| crystal | symmetry | system | method | remark | result |
|---|---|---|---|---|---|
| Mo3Al | Pm-3n | Ru on Mo's site | RPBE + defect scattering theory | not checked against measurements | residual resistivity per atomic percent in the dilute limit 13.7 μΩ cm per at.% |
| wurtzite CoO(0001) with 5.7 bridging OH per nm² (a model of cobalt's native oxide) | - | reaction [C2H3O2]* + MoO2Cl2 → Cl* + [C2H3O2]MoO2Cl* at a full inhibitor layer of acetic acid (bound by AcOH + OH* → C2H3O2* + H2O; 5.7 per nm²), 1.40 nm² cell | HSE06-D3(BJ)//r2SCAN+rVV10 | not checked against measurements; from a constrained structure, not a true saddle | transition-state energy relative to the separated reactants -0.58 eV |
| the gas-phase dissociation La(OH) → La + OH | - | - | CCSD(T)//ωB97X-D3(BJ) | not checked against measurements; spin-contaminated; an atom's spin-orbit lowering may be too small | 0 K bond dissociation energy 5.44 eV |
| α-cristobalite SiO₂(101) surface with 2.4 OSi(CH3)3 and 2.4 OH groups per nm² | - | surface C atom (bonded to 3 H and Si; 0.8 Å below the surface's top heavy atom; one of 6 alike) | r2SCAN ΔSCF on r2SCAN+rVV10 geometries | its lab check passed, but had no case like this; one of several forms of this termination | C 1s ionization potential (IP, relative to vacuum, aligned to one experimental line) 288.84 eV |
| reaction Br2* → 2 Br* on Si-terminated hexagonal MoSi2(10-11) | - | - | RPBE//rev-vdW-DF2 | no saddle, as the path falls straight to the products; a reactant or product has no intact minimum | Ea,app along the proposed path (gas-phase reactant as reference) -0.60 eV |
| β-Si3N4 | P63/m | Re on Si's site, in its lowest form at each charge | r2SCAN | not checked against measurements | relaxation volume at charge +1, Fermi level at the top of the valence band 7.4 Å3; charge-state +1 relaxation volume, Fermi level pinned to the conduction band edge 9.7 Å3 |
| CHC* decomposition to C2* + H* over Co/Si-terminated CoSi(100) with 13.7 atoms/nm² of predeposited silicon | - | slab cell with a surface area of 1.17 nm² | r2SCAN+rVV10//rev-vdW-DF2 | the same calculation in rev-vdW-DF2 missed its lab check on clean surfaces' barriers; the slab's lower magnetic state isn't used | forward barrier Ea,fwd, referenced to the adsorbed reactant 2.03 eV; ΔEa,app (covered − clean), with gas-phase reference states 1.14 eV |
| gaseous ZrHF2 | - | name: difluorohydridozirconium | ωB97M-V//ωB97X-D3(BJ) | not checked against measurements | IP_vert 8.04 eV; IP_ad 7.69 eV; electron affinity at the fixed neutral geometry 0.76 eV; electron affinity E(optimized neutral) − E(optimized anion) 0.82 eV; vertical detachment energy (VDE) of the anion 0.87 eV |
| neutral Ar atom interacting with a neutral Mn atom in vacuum | - | lowest electronic state found, positive when Mn carries the partial positive charge | scalar-relativistic r2SCAN | - | dipole moment at R = 1.1 Å 1.31 D; dipole moment at R = 1.2 Å 1.33 D; dipole moment at R = 1.3 Å 1.11 D; dipole moment at R = 1.4 Å 0.78 D; dipole moment at R = 1.5 Å 0.40 D; dipole moment at R = 1.6 Å -3.46 D |
| the reaction Mo(CH3)F5* → MoF5* + CH3* on Mo(110) | - | - | harmonic transition-state theory on rev-vdW-DF2 | this method missed its lab check on barriers; no saddle, as the path falls straight to the products; a reactant or product has no intact minimum; further bonds break past the saddle | 300 °C reverse rate constant per site at unit coverages, log10(k/s⁻¹) -1.4 |
| the gas-phase ion-pair formation e⁻ + Fe(CO)(NO) → Fe(NO)⁻ + CO⁺ + e⁻ | - | - | PBE0-D3(BJ)//ωB97X-D3(BJ) | not checked against measurements | 0 K thermochemical threshold energy 14.26 eV |
| ordered PbZr₀.₅Ti₀.₅O₃ | R3m, rhombohedral | substitutional Ta on the Ti site, chemical potentials referenced to the elemental phases | rev-vdW-DF2 with HSE06 band edges | not checked against measurements | formation energy (EF = Eg/2) -0.20 eV; thermodynamically stable charge state at EF = E_VBM + Eg/2 1 e |